## C3Ge2Si4Sn in Imm2, No. 44, isolated sheet, 2 layers
r2SCAN+rVV10 results
density of states within about 0.2 eV of the Fermi level: 0.151 states/eV per atom

## Co3Ni2Si5 in P4/mmm, No. 123, (110) facet, 5.9 Å film
HISS results
density of states within about 0.2 eV of the Fermi level: 0.222 states/eV per atom